RbAgSiCl6 in P312 / DD-r²SCANH / calculated smallest direct gap: 6.258 eV / median energy of the optical transitions: 13.33 eV
PAt3 in R-3, #148, biaxially strained by +1.5% in the (0001) plane / TASK / calculated smallest direct gap: 1.925 eV
K2LiGaF6 in Fm-3m, #225, P = 5 GPa / hybrid DFT (HSE06) / calculated smallest direct gap: 9.289 eV
ordered Ge0.5Si0.5O2 in Cmmm, #65, lattice parameters set to SnSiO4 values / GW (G0W0@PBEsol) / calculated smallest direct gap: 2.951 eV